Computed values

anatase TiO2 with 1 Al for Ti and 1 V for Ti in 8 formula units, lowest arrangement found, stress-free, space group P-42m, the ideal anatase cell's axes a ≤ b, single domain at 0 K and fixed strain; DFT (LDA) (remark: the same calculation in r2SCAN+rVV10 missed its lab check; functionals disagree on whether it's polar); mean static permittivity: 58.4; static permittivity along a: 71.6; static permittivity along b: 71.6; static permittivity along c: 31.8
Yb-doped tetragonal (P42/nmc) HfO<sub>2</sub> with Yb on 12.5% of cation sites and compensating vacancies on 3.12% of O sites, no applied stress, one SQS realization with cell contents Hf<sub>28</sub>Yb<sub>4</sub>O<sub>62</sub>; DFT (LDA) (remark: the same calculation in r2SCAN+rVV10 missed its lab check; the tetragonal cell is distorted, and is tetragonal only on average; the cell is held, and may deform if free; nearer to cubic than to tetragonal); mean static permittivity (at fixed strain): 29.3; lowest principal static permittivity (at fixed strain): 24.5; middle principal static permittivity (at fixed strain): 27.2; highest principal static permittivity (at fixed strain): 36.1
polar orthorhombic (Pca21) ZrO<sub>2</sub> with Dy on 18.8% of the cation sites and compensating vacancies on 4.69% of the O sites, no applied stress, one SQS realization with cell contents Zr<sub>26</sub>Dy<sub>6</sub>O<sub>61</sub>; r2SCAN+rVV10 (remark: the polar phase is strongly distorted; a more distorted form of the stress-free polar phase is lower); mean static permittivity (at fixed strain): 28.5; static permittivity along the long axis a (at fixed strain): 23.1; static permittivity along b (at fixed strain): 26.5; static permittivity along the polar axis c (at fixed strain): 36.0
Ruddlesden-Popper Sr2TiO4 with 4 Ba for Sr in 4 formula units, lowest arrangement found, stress-free, space group P4/nmm, the ideal Ruddlesden-Popper cell's axes a ≤ b, single domain at 0 K and fixed strain; DFT-PBEsol (remark: the same calculation in r2SCAN+rVV10 missed its lab check); mean static permittivity: 140; static permittivity along a: 199; static permittivity along b: 199; static permittivity along c: 20.4
Y-doped tetragonal (P42/nmc) ZrO<sub>2</sub> with Y on 12.5% of cation sites and compensating vacancies on 3.12% of O sites, no applied stress, one SQS realization with cell contents Zr<sub>28</sub>Y<sub>4</sub>O<sub>62</sub>; r2SCAN+rVV10 (remark: this method missed its lab check); mean static permittivity (at fixed strain): 34.8; lowest principal static permittivity (at fixed strain): 27.3; middle principal static permittivity (at fixed strain): 36.0; highest principal static permittivity (at fixed strain): 41.3
Ge-substituted ZrO<sub>2</sub> with the tetragonal P42/nmc structure and an Ge cation fraction of 12.5%, no applied stress, one SQS realization with cell contents Zr<sub>28</sub>Ge<sub>4</sub>O<sub>64</sub>; r2SCAN+rVV10 (remark: this method missed its lab check; the tetragonal cell is distorted, and is tetragonal only on average); mean static permittivity (at fixed strain): 35.7; lowest principal static permittivity (at fixed strain): 18.8; middle principal static permittivity (at fixed strain): 41.2; highest principal static permittivity (at fixed strain): 47.2
aluminum-doped TiO<sub>2</sub> anatase with interstitial hydrogen (1 Al in place of Ti and 1 H_int in 16 formula units), lowest-energy configuration found, relaxed to zero stress, space group P1, parent anatase axes with a ≤ b, single domain at 0 K and constant strain; DFT-PBEsol (remark: the same calculation in r2SCAN+rVV10 missed its lab check); mean static permittivity: 46.5; static permittivity along a: 55.5; static permittivity along b: 57.0; static permittivity along c: 27.0
polar orthorhombic (Pca21) ZrO<sub>2</sub> with Co on 9.38% of the cation sites and compensating vacancies on 4.69% of the O sites, no applied stress, one SQS realization with cell contents Zr<sub>29</sub>Co<sub>3</sub>O<sub>61</sub>; DFT (r2SCAN); mean static permittivity (at fixed strain): 24.2; static permittivity along the long axis a (at fixed strain): 21.8; static permittivity along b (at fixed strain): 24.7; static permittivity along the polar axis c (at fixed strain): 26.2
monoclinic ZrO<sub>2</sub> (P21/c), on a (111) polar-phase template at +1% epitaxial strain, each phase in its own minimum-energy orientation; DFT (r2SCAN) (remark: not checked against measurements); mean static permittivity (at fixed strain): 21.6; static permittivity normal to the film (at fixed strain, with its long axis at about 55° to the film's normal, its twofold axis at about 55° to the film's normal and the normal within its obtuse angle): 22.8; mean optical permittivity: 5.04; lowest principal static permittivity (at fixed strain): 18.7; middle principal static permittivity (at fixed strain): 22.6; highest principal static permittivity (at fixed strain): 23.7
monoclinic (P21/c) HfO2 with Y on 3.12% of the cation sites and Ta on 3.12% of the cation sites, stress-free, one quasi-random Hf30YTaO64 cell; DFT (r2SCAN); mean static permittivity (at fixed strain): 17.9; lowest principal static permittivity (at fixed strain): 14.7; middle principal static permittivity (at fixed strain): 18.6; highest principal static permittivity (at fixed strain): 20.5
perovskite-type CaTiO<sub>3</sub> in which tin replaces 5 of the titanium atoms in 8 formula units, one SQS supercell relaxed to zero stress, P1 symmetry, a<sub>pc</sub> ≤ b<sub>pc</sub> ≤ c<sub>pc</sub>, monodomain, fixed-strain response at T = 0 K; DFT-PBEsol (remark: the same calculation in r2SCAN+rVV10 missed its lab check; r2SCAN+rVV10 overestimates undoped CaTiO3's permittivity); mean static permittivity: 28.0; static permittivity along a: 35.6; static permittivity along b: 23.6; static permittivity along c: 24.7
polar orthorhombic (Pca21) ZrO2 with La on 6.25% of the cation sites, Ti on 3.12% of the cation sites and compensating vacancies on 1.56% of the O sites, stress-free, one quasi-random Zr29La2TiO63 cell; r2SCAN+rVV10; mean static permittivity (at fixed strain): 27.5; static permittivity along the long axis a (at fixed strain): 23.0; static permittivity along b (at fixed strain): 28.6; static permittivity along the polar axis c (at fixed strain): 30.8
polar orthorhombic (Pca21) Hf0.5Zr0.5O2, (101) film at +2% biaxial strain, one quasi-random Hf16Zr16O64 cell; DFT (r2SCAN) (remark: not checked against measurements); mean static permittivity (at fixed strain): 26.4; static permittivity normal to the film (at fixed strain): 23.8; mean optical permittivity: 4.87; static permittivity along the long axis a (at fixed strain): 21.2; static permittivity along b (at fixed strain): 30.1; static permittivity along the polar axis c (at fixed strain): 28.0
Pca2₁ ZrO<sub>2</sub> with 6.25% Ti on the cation sites, (001) growth plane, 0% biaxial strain, disorder represented by a single quasi-random Zr<sub>30</sub>Ti<sub>2</sub>O<sub>64</sub> supercell; r2SCAN+rVV10 (remark: not checked against measurements); mean static permittivity (at fixed strain): 27.8; static permittivity normal to the film (at fixed strain): 30.6; mean optical permittivity: 5.17; static permittivity along the long axis a (at fixed strain): 22.8; static permittivity along b (at fixed strain): 30.0; static permittivity along the polar axis c (at fixed strain): 30.6
P21/c monoclinic phase of Hf<sub>0.5</sub>Zr<sub>0.5</sub>O<sub>2</sub> with Y dopants at 12.5% of cation sites and charge-neutralizing O vacancies at 3.12% of sites, lattice-matched to the polar phase's (001) plane under +2% biaxial strain, own minimum-energy orientation, cation disorder from a single Hf<sub>14</sub>Zr<sub>14</sub>Y<sub>4</sub>O<sub>62</sub> SQS; DFT-PBEsol (remark: not checked against measurements); mean static permittivity (at fixed strain): 19.0; static permittivity normal to the film (at fixed strain, with its long axis in the film's plane and its twofold axis in the film's plane): 21.2; mean optical permittivity: 4.95; lowest principal static permittivity (at fixed strain): 16.6; middle principal static permittivity (at fixed strain): 19.2; highest principal static permittivity (at fixed strain): 21.2
rutile TiO<sub>2</sub> with 7 Ti replaced by Sn in a supercell of 8 formula units, one quasi-random cell, stress-free, space group Immm, the ideal rutile cell's axes a ≤ b, single domain at 0 K and fixed strain; DFT (LDA) (remark: the same calculation in r2SCAN+rVV10 missed its lab check; undoped rutile TiO2 comes out much too soft); mean static permittivity: 16.3; static permittivity along a: 17.5; static permittivity along b: 17.5; static permittivity along c: 13.8
P21/c monoclinic phase of Hf<sub>0.5</sub>Zr<sub>0.5</sub>O<sub>2</sub> with Al dopants at 6.25% of cation sites and charge-neutralizing O vacancies at 1.56% of sites, lattice-matched to the polar phase's (001) plane under +1% biaxial strain, own minimum-energy orientation, cation disorder from a single Hf<sub>15</sub>Zr<sub>15</sub>Al<sub>2</sub>O<sub>63</sub> SQS; r2SCAN+rVV10 (remark: not checked against measurements); mean static permittivity (at fixed strain): 17.8; static permittivity normal to the film (at fixed strain, with its long axis in the film's plane and its twofold axis in the film's plane): 20.6; mean optical permittivity: 4.60; lowest principal static permittivity (at fixed strain): 15.0; middle principal static permittivity (at fixed strain): 17.7; highest principal static permittivity (at fixed strain): 20.7
Si-doped t-HfO<sub>2</sub> (P42/nmc) with 3.12% cation substitution and 3.12% of O sites vacant, the vacancies left uncompensated, no applied stress, one SQS realization with cell contents Hf<sub>31</sub>SiO<sub>62</sub>; hybrid DFT (HSE06) (remark: the same calculation in r2SCAN+rVV10 missed its lab check; the tetragonal cell is distorted, and is tetragonal only on average; the cell is held, and may deform if free; functionals disagree widely); mean static permittivity (at fixed strain): 27.8; lowest principal static permittivity (at fixed strain): 18.4; middle principal static permittivity (at fixed strain): 31.2; highest principal static permittivity (at fixed strain): 33.8
polar orthorhombic (Pca21) HfO2 with Te on 3.12% of the cation sites, stress-free, one quasi-random Hf31TeO64 cell; hybrid DFT (HSE06); mean static permittivity (at fixed strain): 21.5; static permittivity along the long axis a (at fixed strain): 19.5; static permittivity along b (at fixed strain): 23.3; static permittivity along the polar axis c (at fixed strain): 21.7
polar orthorhombic (Pca21) ZrO2 with La on 6.25% of the cation sites and Ta on 6.25% of the cation sites, stress-free, one quasi-random Zr28La2Ta2O64 cell; DFT-PBEsol; mean static permittivity (at fixed strain): 28.3; static permittivity along the long axis a (at fixed strain): 24.0; static permittivity along b (at fixed strain): 31.2; static permittivity along the polar axis c (at fixed strain): 29.6
tetragonal (P42/nmc) ZrO2 with Nd on 12.5% of the cation sites and compensating vacancies on 3.12% of the O sites, stress-free, one quasi-random Zr28Nd4O62 cell; DFT (r2SCAN) (remark: the same calculation in r2SCAN+rVV10 missed its lab check); mean static permittivity (at fixed strain): 39.1; lowest principal static permittivity (at fixed strain): 25.2; middle principal static permittivity (at fixed strain): 40.0; highest principal static permittivity (at fixed strain): 52.0
CaTiO<sub>3</sub> perovskite, (001) film at -3% biaxial strain, space group Pm, pseudocubic axes a ≤ b, single domain at 0 K and fixed strain; DFT (LDA) (remark: the same calculation in r2SCAN+rVV10 missed its lab check; the cell is polar, so this may be a frozen ferroelectric's response; r2SCAN+rVV10 overestimates undoped CaTiO3's permittivity); mean static permittivity: 51.9; static permittivity normal to the film: 54.1; static permittivity along a: 49.1; static permittivity along b: 52.4; static permittivity along c: 54.1
ZrO<sub>2</sub>:Sr,Ta (3.12 and 6.25 cat%, respectively) in the monoclinic P21/c phase, no applied stress, one SQS realization with cell contents Zr<sub>29</sub>Ta<sub>2</sub>SrO<sub>64</sub>; DFT (LDA); mean static permittivity (at fixed strain): 20.1; lowest principal static permittivity (at fixed strain): 16.1; middle principal static permittivity (at fixed strain): 21.1; highest principal static permittivity (at fixed strain): 23.0
Yb-doped tetragonal (P42/nmc) Hf<sub>0.5</sub>Zr<sub>0.5</sub>O<sub>2</sub> with Yb on 18.8% of cation sites and compensating vacancies on 4.69% of O sites, no applied stress, one SQS realization with cell contents Hf<sub>13</sub>Zr<sub>13</sub>Yb<sub>6</sub>O<sub>61</sub>; DFT (LDA) (remark: the same calculation in r2SCAN+rVV10 missed its lab check; nearer to cubic than to tetragonal); mean static permittivity (at fixed strain): 30.5; lowest principal static permittivity (at fixed strain): 27.7; middle principal static permittivity (at fixed strain): 28.3; highest principal static permittivity (at fixed strain): 35.4